First-principles data

Formula  Case  Theory  D(E) averaged from about 0.4 eV below to about 0.4 eV above EF [states/eV per atom]
ε-TiO  Pb atom occupying a Ti lattice site (6-fold site), x_Pb = 16.7%  r²SCAN+SOC  0.334